Simulation summary

* rhombohedral Rb$_{6}$CaBr$_{8}$ (R-3): r2SCAN+rVV10 shifted to the HSE06 gap direct optical absorption onset E$_{onset}$ at 1 μm⁻¹ 5.42 eV, calculated absorption threshold measured from the band-gap energy 0.03 eV, direct optical absorption onset E$_{onset}$ at 10 μm⁻¹ 6.21 eV, α at 589 nm (direct transitions only) 0.00 per μm, limiting efficiency of a 0.5-micrometre-thick solar cell based on the direct absorption spectrum 0.0 %
* X2-Sc$_{2}$SiO$_{5}$: r2SCAN shifted to the HSE06 gap direct optical absorption onset E$_{onset}$ at 1 μm⁻¹ 6.43 eV, calculated absorption threshold measured from the band-gap energy 0.01 eV, direct optical absorption onset E$_{onset}$ at 10 μm⁻¹ 6.77 eV, α at 589 nm (direct transitions only) 0.00 per μm, limiting efficiency of a 0.5-micrometre-thick solar cell based on the direct absorption spectrum 0.0 %
* triclinic C$_{18}$H$_{24}$CuN$_{2}$O$_{12}$ (P-1): r2SCAN+rVV10 shifted to the HSE06 gap direct optical absorption onset E$_{onset}$ at 1 μm⁻¹ 3.71 eV, calculated absorption threshold measured from the band-gap energy 0.62 eV, direct optical absorption onset E$_{onset}$ at 10 μm⁻¹ 4.04 eV, α at 589 nm (direct transitions only) 0.00 per μm, limiting efficiency of a 0.5-micrometre-thick solar cell based on the direct absorption spectrum 0.7 %
* orthorhombic Ho$_{3}$GaO$_{6}$ (Cmc2$_{1}$): r2SCAN shifted to the HSE06 gap (remark: 4f levels left out) direct optical absorption onset E$_{onset}$ at 1 μm⁻¹ 5.56 eV, calculated absorption threshold measured from the band-gap energy 0.23 eV, direct optical absorption onset E$_{onset}$ at 10 μm⁻¹ 6.25 eV, α at 589 nm (direct transitions only) 0.00 per μm, limiting efficiency of a 0.5-micrometre-thick solar cell based on the direct absorption spectrum 0.0 %
* Li3(N2H4)(BH4)3 (P21): r2SCAN shifted to the HSE06 gap direct optical absorption onset E$_{onset}$ at 1 μm⁻¹ 7.89 eV, calculated absorption threshold measured from the band-gap energy 0.32 eV, direct optical absorption onset E$_{onset}$ at 10 μm⁻¹ 8.41 eV, α at 589 nm (direct transitions only) 0.00 per μm, limiting efficiency of a 0.5-micrometre-thick solar cell based on the direct absorption spectrum 0.0 %
* triclinic MgSnP$_{2}$O$_{7}$ (P-1): r2SCAN shifted to the HSE06 gap direct optical absorption onset E$_{onset}$ at 1 μm⁻¹ 5.00 eV, calculated absorption threshold measured from the band-gap energy 0.19 eV, direct optical absorption onset E$_{onset}$ at 10 μm⁻¹ 5.22 eV, α at 589 nm (direct transitions only) 0.00 per μm, limiting efficiency of a 0.5-micrometre-thick solar cell based on the direct absorption spectrum 0.0 %
* monoclinic Na$_{2}$LiTlF$_{6}$ (P2$_{1}$/c): r2SCAN shifted to the HSE06 gap direct optical absorption onset E$_{onset}$ at 1 μm⁻¹ 5.95 eV, calculated absorption threshold measured from the band-gap energy 0.46 eV, direct optical absorption onset E$_{onset}$ at 10 μm⁻¹ 6.19 eV, α at 589 nm (direct transitions only) 0.00 per μm, limiting efficiency of a 0.5-micrometre-thick solar cell based on the direct absorption spectrum 0.0 %
* C4H14Br4N2Pb (P-1): r2SCAN+rVV10 shifted to the HSE06 gap direct optical absorption onset E$_{onset}$ at 1 μm⁻¹ 3.30 eV, calculated absorption threshold measured from the band-gap energy 0.05 eV, direct optical absorption onset E$_{onset}$ at 10 μm⁻¹ 3.96 eV, α at 589 nm (direct transitions only) 0.00 per μm, limiting efficiency of a 0.5-micrometre-thick solar cell based on the direct absorption spectrum 2.3 %
* tetragonal Bi$_{2}$MoO$_{6}$ (I-42m): r2SCAN shifted to the HSE06 gap direct optical absorption onset E$_{onset}$ at 1 μm⁻¹ 3.94 eV, calculated absorption threshold measured from the band-gap energy 0.05 eV, direct optical absorption onset E$_{onset}$ at 10 μm⁻¹ 4.17 eV, α at 589 nm (direct transitions only) 0.00 per μm, limiting efficiency of a 0.5-micrometre-thick solar cell based on the direct absorption spectrum 0.0 %
* monoclinic Li$_{4}$Cr$_{3}$VO$_{8}$ (P2/m): r2SCAN+U shifted to the HSE06 gap direct optical absorption onset E$_{onset}$ at 1 μm⁻¹ 4.01 eV, calculated absorption threshold measured from the band-gap energy 0.89 eV, direct optical absorption onset E$_{onset}$ at 10 μm⁻¹ 5.04 eV, α at 589 nm (direct transitions only) 0.00 per μm, limiting efficiency of a 0.5-micrometre-thick solar cell based on the direct absorption spectrum 0.3 %
* C20H30N4O10 (P-1): r2SCAN+rVV10 shifted to the HSE06 gap direct optical absorption onset E$_{onset}$ at 1 μm⁻¹ 4.56 eV, calculated absorption threshold measured from the band-gap energy 0.03 eV, direct optical absorption onset E$_{onset}$ at 10 μm⁻¹ 4.58 eV, α at 589 nm (direct transitions only) 0.00 per μm, limiting efficiency of a 0.5-micrometre-thick solar cell based on the direct absorption spectrum 0.0 %
* orthorhombic Na$_{2}$HgNiF$_{7}$ (Imma): r2SCAN+U shifted to the HSE06 gap direct optical absorption onset E$_{onset}$ at 1 μm⁻¹ 3.48 eV, calculated absorption threshold measured from the band-gap energy 0.19 eV, direct optical absorption onset E$_{onset}$ at 10 μm⁻¹ 5.31 eV, α at 589 nm (direct transitions only) 0.00 per μm, limiting efficiency of a 0.5-micrometre-thick solar cell based on the direct absorption spectrum 1.3 %
* rhombohedral CsLi$_{2}$CeBr$_{6}$ (R-3): r2SCAN+U shifted to the HSE06 gap direct optical absorption onset E$_{onset}$ at 1 μm⁻¹ 6.19 eV, calculated absorption threshold measured from the band-gap energy 1.36 eV, direct optical absorption onset E$_{onset}$ at 10 μm⁻¹ 7.23 eV, α at 589 nm (direct transitions only) 0.00 per μm, limiting efficiency of a 0.5-micrometre-thick solar cell based on the direct absorption spectrum 0.0 %
* rhombohedral Ba$_{2}$YBiO$_{6}$ (R-3): r2SCAN shifted to the HSE06 gap direct optical absorption onset E$_{onset}$ at 1 μm⁻¹ 4.22 eV, calculated absorption threshold measured from the band-gap energy 0.42 eV, direct optical absorption onset E$_{onset}$ at 10 μm⁻¹ 4.51 eV, α at 589 nm (direct transitions only) 0.00 per μm, limiting efficiency of a 0.5-micrometre-thick solar cell based on the direct absorption spectrum 0.0 %
* triclinic Tl$_{2}$Zn(H$_{2}$P$_{2}$O$_{7}$)$_{2}$·2H$_{2}$O (P-1): r2SCAN shifted to the HSE06 gap + spin-orbit coupling direct optical absorption onset E$_{onset}$ at 1 μm⁻¹ 6.10 eV, calculated absorption threshold measured from the band-gap energy 0.06 eV, direct optical absorption onset E$_{onset}$ at 10 μm⁻¹ 6.16 eV, α at 589 nm (direct transitions only) 0.00 per μm, limiting efficiency of a 0.5-micrometre-thick solar cell based on the direct absorption spectrum 0.0 %
* rhombohedral Sr$_{2}$SI$_{2}$ (R-3m): r2SCAN+rVV10 shifted to the HSE06 gap direct optical absorption onset E$_{onset}$ at 1 μm⁻¹ 4.39 eV, calculated absorption threshold measured from the band-gap energy 0.49 eV, direct optical absorption onset E$_{onset}$ at 10 μm⁻¹ 4.49 eV, α at 589 nm (direct transitions only) 0.00 per μm, limiting efficiency of a 0.5-micrometre-thick solar cell based on the direct absorption spectrum 0.0 %
* triclinic C$_{6}$H$_{12}$BO$_{4}$N$_{2}$Br (P1): r2SCAN+rVV10 shifted to the HSE06 gap direct optical absorption onset E$_{onset}$ at 1 μm⁻¹ 5.47 eV, calculated absorption threshold measured from the band-gap energy 0.05 eV, direct optical absorption onset E$_{onset}$ at 10 μm⁻¹ 5.80 eV, α at 589 nm (direct transitions only) 0.00 per μm, limiting efficiency of a 0.5-micrometre-thick solar cell based on the direct absorption spectrum 0.0 %
* trigonal NiMn(SeO$_{4}$)$_{2}$ (P-3m1): r2SCAN+U shifted to the HSE06 gap direct optical absorption onset E$_{onset}$ at 1 μm⁻¹ 4.78 eV, calculated absorption threshold measured from the band-gap energy 0.66 eV, direct optical absorption onset E$_{onset}$ at 10 μm⁻¹ 5.05 eV, α at 589 nm (direct transitions only) 0.00 per μm, limiting efficiency of a 0.5-micrometre-thick solar cell based on the direct absorption spectrum 0.0 %
* monoclinic Tl$_{4}$Si$_{5}$O$_{12}$ (C2/c): r2SCAN shifted to the HSE06 gap direct optical absorption onset E$_{onset}$ at 1 μm⁻¹ 4.25 eV, calculated absorption threshold measured from the band-gap energy 0.12 eV, direct optical absorption onset E$_{onset}$ at 10 μm⁻¹ 4.53 eV, α at 589 nm (direct transitions only) 0.00 per μm, limiting efficiency of a 0.5-micrometre-thick solar cell based on the direct absorption spectrum 0.0 %
* triclinic C$_{17}$H$_{8}$Fe$_{2}$O$_{5}$ (P-1): r2SCAN+rVV10 shifted to the HSE06 gap direct optical absorption onset E$_{onset}$ at 1 μm⁻¹ 2.94 eV, calculated absorption threshold measured from the band-gap energy 0.00 eV, direct optical absorption onset E$_{onset}$ at 10 μm⁻¹ 2.98 eV, α at 589 nm (direct transitions only) 0.00 per μm, limiting efficiency of a 0.5-micrometre-thick solar cell based on the direct absorption spectrum 5.1 %
* C5H3AgBrNO3S (C2/c): r2SCAN+rVV10 shifted to the HSE06 gap direct optical absorption onset E$_{onset}$ at 1 μm⁻¹ 4.02 eV, calculated absorption threshold measured from the band-gap energy 0.21 eV, direct optical absorption onset E$_{onset}$ at 10 μm⁻¹ 5.15 eV, α at 589 nm (direct transitions only) 0.00 per μm, limiting efficiency of a 0.5-micrometre-thick solar cell based on the direct absorption spectrum 0.0 %
* anglesite (PbSO$_{4}$) (Pnma): r2SCAN shifted to the HSE06 gap + spin-orbit coupling direct optical absorption onset E$_{onset}$ at 1 μm⁻¹ 5.33 eV, calculated absorption threshold measured from the band-gap energy 0.29 eV, direct optical absorption onset E$_{onset}$ at 10 μm⁻¹ 5.57 eV, α at 589 nm (direct transitions only) 0.00 per μm, limiting efficiency of a 0.5-micrometre-thick solar cell based on the direct absorption spectrum 0.0 %
* LaNiB3O7 (Cmme): r2SCAN+U shifted to the HSE06 gap direct optical absorption onset E$_{onset}$ at 1 μm⁻¹ 5.29 eV, calculated absorption threshold measured from the band-gap energy 0.16 eV, direct optical absorption onset E$_{onset}$ at 10 μm⁻¹ 6.04 eV, α at 589 nm (direct transitions only) 0.00 per μm, limiting efficiency of a 0.5-micrometre-thick solar cell based on the direct absorption spectrum 0.0 %
* orthorhombic Fr$_{2}$(NO$_{2}$)(NO$_{3}$) (Ima2): r2SCAN shifted to the HSE06 gap direct optical absorption onset E$_{onset}$ at 1 μm⁻¹ 4.31 eV, calculated absorption threshold measured from the band-gap energy 0.07 eV, direct optical absorption onset E$_{onset}$ at 10 μm⁻¹ 6.33 eV, α at 589 nm (direct transitions only) 0.00 per μm, limiting efficiency of a 0.5-micrometre-thick solar cell based on the direct absorption spectrum 0.0 %
* monoclinic NaAlF$_{4}$ (P2$_{1}$/c): r2SCAN shifted to the HSE06 gap direct optical absorption onset E$_{onset}$ at 1 μm⁻¹ 9.48 eV, calculated absorption threshold measured from the band-gap energy 0.08 eV, direct optical absorption onset E$_{onset}$ at 10 μm⁻¹ 10.55 eV, α at 589 nm (direct transitions only) 0.00 per μm, limiting efficiency of a 0.5-micrometre-thick solar cell based on the direct absorption spectrum 0.0 %
* orthorhombic C$_{4}$H$_{6}$MnO$_{6}$ (P2$_{1}$2$_{1}$2$_{1}$): r2SCAN+U+rVV10 shifted to the HSE06 gap direct optical absorption onset E$_{onset}$ at 1 μm⁻¹ 5.37 eV, calculated absorption threshold measured from the band-gap energy 0.04 eV, direct optical absorption onset E$_{onset}$ at 10 μm⁻¹ 6.82 eV, α at 589 nm (direct transitions only) 0.00 per μm, limiting efficiency of a 0.5-micrometre-thick solar cell based on the direct absorption spectrum 0.0 %
* trigonal Cs$_{3}$BaMg$_{2}$Br$_{9}$ (P-3m1): r2SCAN+rVV10 shifted to the HSE06 gap direct optical absorption onset E$_{onset}$ at 1 μm⁻¹ 5.25 eV, calculated absorption threshold measured from the band-gap energy 0.35 eV, direct optical absorption onset E$_{onset}$ at 10 μm⁻¹ 6.03 eV, α at 589 nm (direct transitions only) 0.00 per μm, limiting efficiency of a 0.5-micrometre-thick solar cell based on the direct absorption spectrum 0.0 %
* orthorhombic C$_{6}$H$_{4}$F$_{2}$O (P2$_{1}$2$_{1}$2$_{1}$): r2SCAN+rVV10 shifted to the HSE06 gap direct optical absorption onset E$_{onset}$ at 1 μm⁻¹ 5.43 eV, calculated absorption threshold measured from the band-gap energy 0.08 eV, direct optical absorption onset E$_{onset}$ at 10 μm⁻¹ 5.45 eV, α at 589 nm (direct transitions only) 0.00 per μm, limiting efficiency of a 0.5-micrometre-thick solar cell based on the direct absorption spectrum 0.0 %
* K2 O8 Rb1 Sc1 V2 (#164): r2SCAN shifted to the HSE06 gap direct optical absorption onset E$_{onset}$ at 1 μm⁻¹ 4.84 eV, calculated absorption threshold measured from the band-gap energy 0.12 eV, direct optical absorption onset E$_{onset}$ at 10 μm⁻¹ 5.19 eV, α at 589 nm (direct transitions only) 0.00 per μm, limiting efficiency of a 0.5-micrometre-thick solar cell based on the direct absorption spectrum 0.0 %
* triclinic C$_{30}$H$_{32}$N$_{6}$O$_{2}$ (P-1): r2SCAN+rVV10 shifted to the HSE06 gap direct optical absorption onset E$_{onset}$ at 1 μm⁻¹ 3.90 eV, calculated absorption threshold measured from the band-gap energy 0.06 eV, direct optical absorption onset E$_{onset}$ at 10 μm⁻¹ 4.18 eV, α at 589 nm (direct transitions only) 0.00 per μm, limiting efficiency of a 0.5-micrometre-thick solar cell based on the direct absorption spectrum 0.1 %
* tetragonal LiAg$_{2}$PO$_{4}$ (I-4): r2SCAN shifted to the HSE06 gap direct optical absorption onset E$_{onset}$ at 1 μm⁻¹ 3.52 eV, calculated absorption threshold measured from the band-gap energy 0.73 eV, direct optical absorption onset E$_{onset}$ at 10 μm⁻¹ 5.80 eV, α at 589 nm (direct transitions only) 0.00 per μm, limiting efficiency of a 0.5-micrometre-thick solar cell based on the direct absorption spectrum 0.9 %
* triclinic C$_{26}$H$_{46}$O$_{4}$ (P-1): r2SCAN+rVV10 shifted to the HSE06 gap direct optical absorption onset E$_{onset}$ at 1 μm⁻¹ 4.64 eV, calculated absorption threshold measured from the band-gap energy 0.09 eV, direct optical absorption onset E$_{onset}$ at 10 μm⁻¹ 4.65 eV, α at 589 nm (direct transitions only) 0.00 per μm, limiting efficiency of a 0.5-micrometre-thick solar cell based on the direct absorption spectrum 0.0 %